Task: estimate the DFT (r2SCAN) result for orthorhombic ordered AgGaSe$_{1.5}$S$_{0.5}$ (Fmm2).
Answer: density 6.095 g/cm³, mean distance to the nearest neighbour 2.536 Å, lattice constant a 6.156 Å, lattice constant b 10.73 Å, lattice constant c 10.29 Å and mean distance from the Ag site to its 10 nearest neighbours 3.136 Å

Task: estimate the optB88-vdW result for tetragonal BaHgSb$_{2}$ (P4/nmm).
Answer: calculated band gap 0.00 eV

Task: estimate the rVV10 result for trigonal Zr$_{2}$TiS$_{2}$Se$_{4}$ (P3m1) (-2% biaxial strain in the (0001) plane).
Answer: density of states within about 0.2 eV of the Fermi level 0.202 states/eV per atom, energy relative to the unstrained cell 7.666 meV/atom and mean in-plane stress, positive in tension -2.689 GPa

Task: estimate the DFT (PBEsol) result for NbVRu3Sn2 (R3m).
Answer: formation energy -0.26 eV/atom

Task: estimate the DFT (PBEsol) result for hexagonal Nb$_{2}$RuAl$_{3}$ (P6$_{3}$/mmc).
Answer: density of states within about 0.4 eV of the Fermi level 0.658 states/eV per atom, shear modulus (Hill average) 94.85 GPa, Young's modulus (Hill average) 241.6 GPa, elastic constant C11 294.3 GPa, elastic constant C12 100.1 GPa and elastic constant C13 133.2 GPa

Q: What does PET-OMat-S (machine-learned potential) give for trigonal WV$_{3}$S$_{4}$Se$_{2}$Te$_{2}$ (P3m1) (remark: doubtful: it includes the strain energy of another functional's geometry)?
A: The formation energy is -0.63 eV/atom.

Task: estimate the DFT (PBEsol) result for tetragonal ordered In$_{0.8}$Al$_{0.2}$P (I-4m2).
Answer: hole mass (harmonic mean over directions) 0.175 m_e

Q: What does GW (G₀W₀@PBE) give for trigonal B$_{2}$PAs (P3m1) (+2.4% biaxial strain in the (0001) plane)?
A: The calculated band gap is 1.57 eV.

Q: What does DFT (LDA) give for trigonal Sn$_{2}$Sb$_{2}$Te$_{5}$ (P-3m1) (remark: doubtful: it includes the strain energy of another functional's geometry)?
A: The formation energy is -0.17 eV/atom.

Q: What does OFR2 give for Tl2S5 (C2/m) (on the lattice of Tl2Se5)?
A: The calculated band gap is 0.62 eV.
Experiment gives unstrained Tl2S5 (phase not stated) a band gap of 1.5 eV.

Q: What does DFT (r2SCAN) give for cubic MoCr$_{4}$Mg (F-43m)?
A: The Poisson's ratio (Hill average) is 0.306, the longitudinal speed of sound in a polycrystal is 6.993 km/s, the transverse speed of sound in a polycrystal is 3.697 km/s and the elastic Debye temperature is 522.1 K.

Q: What does DFT (r2SCAN) give for tetragonal Lu$_{2}$BiO$_{2}$ (I4/mmm) (at 8 GPa)?
A: The change in volume is -8.221 %.

Q: What does SevenNet-l3i5 (machine-learned potential) give for UFe2Si2 (I4/mmm) ((001) biaxial strain, ε = +1.5%)?
A: The volume is 14.7 Å³/atom.

Q: What does MS-PBEl give for monoclinic MoPt$_{2}$S$_{6}$ (C2/m)?
A: The density of states within about 0.2 eV of the Fermi level is 0.148 states/eV per atom, the spin polarisation near the Fermi level is 81.98 % and the largest spin moment on one atom is 1.619 μB.

Q: What does DFT (r2SCAN) give for tetragonal LaCoIn$_{5}$ (P4/mmm)?
A: The density of states within about 0.2 eV of the Fermi level is 0.370 states/eV per atom.

Task: estimate the HSE12 result for tetragonal UOsGa$_{5}$ (P4/mmm).
Answer: density of states within about 0.4 eV of the Fermi level 0.382 states/eV per atom and largest spin moment on one atom 2.018 μB